bare rutile SnO2(110), ligand transfer O* + CF4 → O-CF3* + F*, which hands F to a top Sn atom (originally bonded to 5 O), 1.29 nm² cell by r2SCAN+rVV10 (remark: sensitive to the slab's thickness) → Bader charge of the reacting Sn atom at the transition state 2.64 e, Bader charge of the reacting O atom at the transition state -1.21 e, Bader charge of the reacting C atom at the transition state 2.60 e, Bader charge of the reacting F atom at the transition state -0.72 e